Calculated properties

In2Ga3AlAs5P (P1) | PBE | E_mix (ref. In2Ga3AlAs6 and In2Ga3AlP6, both C2) 2.863 meV/atom